Compound; Space group; System; Method; Remark; Result
gas-phase ligand-exchange reaction SiH(CH₃)₃ + BH₃ → SiH₂(CH₃)₂ + BH₂CH₃; -; -; PW6B95-D3(BJ)//ωB97X-D3(BJ); not checked against measurements; ΔrH(298 K) -13.8 kJ mol⁻¹
SiC (silicon carbide); F4̄3m; Si-site Sn at the (111) ISF, charge state 0; r2SCAN (VASP); not checked against measurements; ΔE_seg (site adjacent to the fault plane, nearest position, negative = segregation favored) -0.050 eV
amorphous GaZnO_x (Ga/Zn = 1/2); -; "Zn atom (bonded to 4 O; 3.84 Å from the defect) at an O vacancy (charge +2; the missing O was bonded to 1 Ga and 2 Zn; nearest metals Zn at 2.5 Å, Zn at 2.5 Å, Ga at 2.9 Å, Ga at 3.1 Å and Ga at 3.4 Å)"; r2SCAN; "such values missed their lab check; a learned potential made the glass; includes a lasting rearrangement of the glass"; "⁶⁷Zn quadrupole coupling C_Q (eQV_zz/h) -25.5 MHz; quadrupolar asymmetry parameter ηQ 0.73"
ZB Al₀.₇₅Sc₀.₂₅N:Be (Be on 12.5% of cation sites, compensating V_N on 4.17% of N sites); -; unstressed, disorder represented by a single Al₃₀Sc₁₂Be₆N₄₆ quasirandom cell; r2SCAN; the same calculation in HSE06 missed its lab check; calculated bandgap (counting any defect levels) 2.18 eV
amorphous In-Ga-Zn-O (In:Ga:Zn = 1:1:4); -; "O atom (neighbours Ga at 1.92 Å (which has 4 O), Zn at 1.94 Å (4 O), Zn at 1.99 Å (4 O), Zn at 2.06 Å (4 O); 2.96 Å from the defect) at interstitial H (charge -1; as H on metal; nearest metals Zn at 1.7 Å, In at 2.0 Å, Zn at 2.4 Å, Zn at 3.1 Å and Ga at 3.3 Å)"; HSE06 on r2SCAN geometries; "such values missed their lab check; a learned potential made the glass; usually not the lowest form at this charge"; "C_Q (e²qQ/h) of ¹⁷O 0.96 MHz; quadrupolar asymmetry parameter ηQ 0.81"
CHCHO adsorbed on Rh(211); -; -; rev-vdW-DF2; -; "q_ads (Bader) -0.46 e; work-function difference between the surface with and without the adsorbate, one adsorbate per 1.07 nm² -0.30 eV; maximum harmonic vibrational wavenumber of the adsorbate 2983 cm⁻¹"
polar orthorhombic (Pca21) Hf0.5Zr0.5O2 with La on 12.5% of the cation sites and compensating vacancies on 3.12% of the O sites; -; (001) film at +2% biaxial strain, one quasi-random Hf14Zr14La4O62 cell, single domain, axis 1 the long one and 3 along the polarization as counted from fluorite; r2SCAN+rVV10; "not checked against measurements; the polar phase is strongly distorted"; "elastic stiffness C44 68 GPa; elastic stiffness C55 43 GPa; elastic stiffness C66 63 GPa"
gaseous OsBr3⁻; -; quintet, anion of: osmium tribromide; ωB97X-D3(BJ); -; "harmonic frequency ω_1 (of 6 modes, lowest first) 32 cm⁻¹; harmonic frequency ω_2 (of 6 modes, lowest first) 33 cm⁻¹; harmonic frequency ω_3 (of 6 modes, lowest first) 62 cm⁻¹; harmonic frequency ω_4 (of 6 modes, lowest first) 203 cm⁻¹; harmonic frequency ω_5 (of 6 modes, lowest first) 223 cm⁻¹; harmonic frequency ω_6 (of 6 modes, lowest first) 223 cm⁻¹"
bare tetragonal SrTiO3(001), SrO-ended; -; etch step CH2F2(g) → CH2F (on 1 O and 1 Sr) + F (on 2 Sr) (CH2F2 breaking its C-F bond), 1.21 nm² cell; transition-state theory on rev-vdW-DF2//r2SCAN+rVV10; not checked against measurements; "common logarithm of the reaction frequency per free site in s⁻¹ at 25 °C, gas supplied at 1 Torr -19.9; common logarithm of the reaction frequency per free site in s⁻¹ at 250 °C, gas supplied at 1 Torr -10.6; common logarithm of the reaction frequency per free site in s⁻¹ at 600 °C, gas supplied at 1 Torr -5.4; log10 k (k in s⁻¹) at 25 °C, starting from the adsorbed state -16.3; log10 k (k in s⁻¹) at 250 °C, starting from the adsorbed state -4.0; log10 k (k in s⁻¹) at 600 °C, starting from the adsorbed state 2.6"
Cd-doped wurtzite ZnO with Cd on 16.7% of cation sites; -; zero stress, single Zn₄₀Cd₈O₄₈ SQS, homogeneous polarization switching via the nonpolar h-BN-like phase; r2SCAN+rVV10; not checked against measurements; "ferroelectric switching energy barrier 102.0 meV per formula unit; energy of the polarization-reversed state with respect to the starting state, for a fixed dopant arrangement 0.5 meV per formula unit; Ps along c (ΔP/2) 81.3 μC/cm2"
Si₀.₅Ge₀.₅(100)-(2×1):H (one H per dimer atom); -; etch step (*Ge)(*GeH)(*Si)SiH + HCl(g) → (*Ge)(*GeH)SiHCl + *SiH (HCl breaking the Si-Si back bond), Si site with initial bond lengths Si–H 1.49 Å, Si–Si 2.36 Å, Si–Ge 2.40 and 2.45 Å, cleavage of the 2.36 Å bond, 1.22 nm² surface cell; r2SCAN+rVV10; one random arrangement of the alloy; post-reaction outward dipole of the simulation cell minus that of the pre-reaction surface (any gas-phase product excluded) -0.14 e Å
Pca2₁ ZrO₂ with 3.12% Ba on cation sites, compensated by vacancies on 1.56% of O sites; -; biaxially strained (-2%) (111) film, one Zr₃₁BaO₆₃ special quasi-random supercell, monodomain state, direction 1 the long axis and direction 3 the polar axis, with P measured from fluorite; r2SCAN; not checked against measurements; "elastic stiffness C44 86 GPa; elastic stiffness C55 86 GPa; elastic stiffness C66 117 GPa"
SiCl₃(ads) → SiCl₂(ads) + Cl(ads) on CoSi₂(110) with mixed Co/Si termination; -; -; RPBE//rev-vdW-DF2; not checked against measurements; reaction energy with each species adsorbed separately 0.01 eV
amorphous InGaZnO₄ with a surface OH density of 6.9 nm⁻²; -; "B atom (in B2H5; bonded to 4 H and B) of reacted B2H6 (split into B2H5 (on O) and H (on Ga)), 0.86 nm⁻² coverage"; r2SCAN ΔSCF on r2SCAN+rVV10 geometries; "its lab check passed, but had no case like this; one small patch, and a learned potential made the glass; the surface is metastable, as it has a lower form; other products may be lower"; B 1s binding energy (referenced to the vacuum level of the adsorbate-free surface, calibrated to one measured line) 194.73 eV
protonolysis reaction MoOF₄(g) + HCl(g) → MoOClF₃(g) + HF(g); -; -; CCSD(T)//ωB97X-D3(BJ); "the same calculation in ωB97M-V missed its lab check on activation energies; part of the path wasn't followed, so the barrier may be higher; its basis overbinds saddles with such heavy atoms, so the barrier is probably too low"; H(TS) − H(separated reactants) at 298 K on the singlet (S = 0) surface 41.9 kJ mol⁻¹
dissociation of gaseous WO(NH₂)₂ into WO(NH₂) and NH₂; -; -; r2SCAN-D4//ωB97X-D3(BJ); not checked against measurements; BDE(0 K) 4.42 eV
unpassivated silicon (100) in the p(2×2) tilted-dimer structure; -; "C atom (in C6H16NSi; bonded to H, 2 C and N; one of 2 alike) of reacted SiH3(NiPr2) (split into C6H16NSi (on Si) and H (on Si)), 0.85 nm⁻² coverage"; r2SCAN+rVV10; other products may be lower; "internuclear distance of the carbon-hydrogen bond 1.09 Å; smallest bond length d(C–C) 1.52 Å; upper end of the C–C bond-length range 1.53 Å; internuclear distance of the carbon-nitrogen bond 1.53 Å; vertical distance above the highest heavy atom of the adsorbate-free surface 1.9 Å"
palladium cluster (n = 4) on a bare WC(0001) substrate with an tungsten-terminated surface; -; lowest-energy non-flat-lying structure; r2SCAN+rVV10; -; "shortest Pd-Pd bond length in the cluster 2.60 Å; closest contact with a surface W atom 2.59 Å; Q_Bader of the cluster -1.63 e; μ_spin(cluster), Hirshfeld 0.0 μ_B; cluster adhesion energy referenced to the unrelaxed gas-phase cluster in its supported shape (positive means bound) 11.02 eV"
isolated Ti adatom on TiN(111) with O adsorbed at full coverage on the would-be N sites of the next layer; -; -; RPBE; "the same calculation in r2SCAN+rVV10 missed its lab check on metal adatoms; an idealized termination"; Eb of the adatom relative to the free atom (negative = bound) -5.132 eV
Al-substituted m-phase HfO₂ (P21/c) with an Al cation fraction of 12.5% and a compensating O-vacancy fraction of 3.12%; -; in-plane lattice fixed to the polar phase's (001) plane at -2% biaxial strain, most stable orientation of this phase, one Hf₂₈Al₄O₆₂ special quasirandom structure; r2SCAN+rVV10; not checked against measurements; "mean static dielectric constant at fixed strain 16.9; static κ normal to the film at fixed strain, long axis out-of-plane, 2-fold axis in-plane 14.4; average high-frequency dielectric constant ε∞ 4.46; smallest principal value of εr^S (static) 14.1; intermediate principal component of the static permittivity tensor (clamped) 17.1; largest principal static relative permittivity ε^S 19.4"
CF₃CO(ads) → CCF₃(ads) + O(ads) on the Ir(111) surface; -; -; optB88-vdW//rev-vdW-DF2; the same calculation in rev-vdW-DF2 missed its lab check; activation barrier relative to the adsorbed reactant 1.46 eV
NaHg; Cmcm; structure optimized with r2SCAN, axes chosen so that b > a > c; HSE06; -; "ballistic-limit conductance per cross-sectional area, current crossing the (001) plane 0.471 ×10¹⁵ S/m²; ballistic-limit conductance per cross-sectional area, current crossing the (100) plane 0.441 ×10¹⁵ S/m²; ballistic-limit conductance per cross-sectional area, current crossing the (010) plane 0.276 ×10¹⁵ S/m²; ballistic-limit conductance per cross-sectional area, current crossing the (110) plane 0.410 ×10¹⁵ S/m²; ballistic-limit conductance per cross-sectional area, current crossing the (101) plane 0.485 ×10¹⁵ S/m²; ballistic-limit conductance per cross-sectional area, current crossing the (011) plane 0.444 ×10¹⁵ S/m²"
aqueous conversion of [Mg(C3H2O4)(H2O)4] (octahedral, singlet, ligand bound by 2 carboxyl O) to [Mg(C3H2O4)(H2O)5] (octahedral, singlet, ligand bound by 1 carboxyl O); -; "balanced by liquid water; ligand, in any protonation state: malonate"; r2SCAN-D4/SMD//B3LYP-D4 with no outer waters; not checked against measurements; Gibbs energy change under standard-state conditions at 25 °C 16.2 kJ mol⁻¹
amorphous In-Ga-Zn-O (In:Ga:Zn = 1:3:6); -; "O atom (bonded to 1 Ga and 3 Zn; 3.34 Å from the defect) at interstitial H (charge -1; as a hydroxyl; nearest metals Zn at 2.4 Å, Zn at 2.4 Å, Zn at 2.6 Å, Zn at 2.7 Å and In at 2.7 Å)"; r2SCAN; "such values missed their lab check; a learned potential made the glass; it may ionize in a larger cell; metals trap two of the electrons, and in HSE06 such forms are almost never as stable as charge +1"; "C_Q (e²qQ/h) of ¹⁷O -1.61 MHz; quadrupolar asymmetry parameter ηQ 0.21"
Ge (germanium); Fd3̄m; 90° Shockley partials, Burgers vector 1/6⟨112⟩, line along ⟨110⟩, glide plane (111), core structure: glide set, with the single-period reconstruction, dipole array with cores 20 Å apart; r2SCAN; not checked against measurements; "min. core bond angle 96 °; widest bond angle at the dislocation core 134 °; (ΔV/V_bulk)_min of the atomic Voronoi cells at the core -6.1 %; maximum Voronoi volumetric strain of an atom in the core, relative to bulk 7.0 %"
amorphous In-Ga-Zn-O (In:Ga:Zn = 1:2:1); -; "In atom (bonded to 5 O and 1 H; to 5 O without the defect; 2.13 Å from the defect) at interstitial H (charge -1; as H on metal; nearest metals Ga at 1.7 Å, In at 2.1 Å, In at 2.4 Å, Zn at 2.8 Å and In at 3.0 Å)"; r2SCAN; "not checked against measurements; a learned potential made the glass; usually not the lowest form at this charge; includes a lasting rearrangement of the glass; without the cell's charged background, about 0.2 eV higher per unit of positive charge; with the core hole its sign may differ"; "In 1s binding energy shift without final-state effects, relative to the In average in the defect-free film -0.25 eV; In 1s binding energy shift in the initial-state approximation, relative to the same atom without the defect 0.14 eV"
amorphous SiO₂ surface with 4.1 OH groups per nm²; -; "band of the antisymmetric C-H stretch of CH3 bonded to N (the lower in wavenumber of 2 such; 3 modes per cell) at the reacting site before the step O-H* + O-Hf(NEtMe)3* → (O)2Hf(NEtMe)2* + HNEtMe (earlier: Hf(NEtMe)4 binds at O-H and loses NEtMe as HNEtMe), in-plane cell area of 1.5 nm²"; r2SCAN+rVV10; "such values missed their lab check in r2SCAN+rVV10; one small patch, and a learned potential made the glass"; "lowest harmonic frequency in the band 2998 cm⁻¹; upper end of the band's harmonic frequency range 3011 cm⁻¹"
the gas-phase dissociative electron attachment e⁻ + IrCl3Br → IrCl2Br + Cl⁻; -; -; B2GP-PLYP-D3(BJ)//ωB97X-D3(BJ); "not checked against measurements; a ground state's spin is unsure"; thermodynamic threshold energy at 0 K -1.29 eV
Ir(C₂H₅)(CO)₃(ads) → Ir(CO)₃(ads) + C₂H₅(ads) on mixed-terminated (Al/Ir) IrAl(110); -; -; rev-vdW-DF2; this method puts whole depositions too far uphill; reaction energy with each species adsorbed separately -0.14 eV
gaseous Cu(PF3); -; name: (trifluorophosphine)copper; r2SCAN-D4//ωB97X-D3(BJ); not checked against measurements; "vertical ionization energy 6.92 eV; adiabatic ionization energy 6.74 eV; vertical electron affinity EA_v 0.53 eV; EA (adiabatic) 1.40 eV; first VDE of the corresponding monoanion 1.84 eV"
TaN; Fm-3m; cleavage on the (100) plane, cut between atomic planes 2.20 Å apart, with Ta and N outermost on both sides; r2SCAN; "in r2SCAN the structure is unstable, or nearly so, even before it's strained; r2SCAN probably overstates the clean faces' magnetism"; max. atomic magnetic moment (rigid cleavage, fully separated) 0.14 μ_B
bare Cu(111) surface; -; "reaction MoCl5 → MoCl4* + Cl* at a full inhibitor layer of 3-hexyne (bound by hexyne → C6H9* + ½ H2; 2.7 per nm²), A = 1.48 nm² per cell"; rev-vdW-DF2//r2SCAN+rVV10; "not checked against measurements; the inhibitors move aside, over an unknown barrier"; reaction energy to the adsorbed products, relative to the separated reactants -1.74 eV